| Formula | Symmetry | Case | Theory | Result |
|---|---|---|---|---|
| Ta2NbRu | P4/mmm | biaxially strained by -2.25% in the (100) plane | HSE06 | calculated energy gap 0.00 eV |
| SnB2ZrS3O3 | P1 | in the unit cell of PbB2ZrS3O3 | r2SCAN | average nearest-neighbour interatomic distance 1.690 Å; mean bond length between the Sn site and its 6 nearest neighbours 2.939 Å |